Simulation summary

Compound, Symmetry, Functional, Remark, Result
CuNiSi4, "R-3m, No. 166", RPA@r2SCAN, -, ΔHf 0.1 eV/atom
Cs6OTe2, "Fm-3m, No. 225", r2SCAN+D3(BJ)-ATM, -, lowest optical-branch frequency at the BZ center (negative for an imaginary mode) 25.62 cm-1; average high-frequency dielectric constant 4.158; n∞ (orientational average) 2.039; Δn (ne − no) 0.000
SrPtAgGe2, "I-4m2, No. 119", SevenNet-0 (machine-learned potential), without LO-TO splitting, ω_max(Γ) 174 cm-1
A15 Ti3Pd, -, N12, -, lowest optical-branch frequency at the BZ center (negative for an imaginary mode) 127.2 cm-1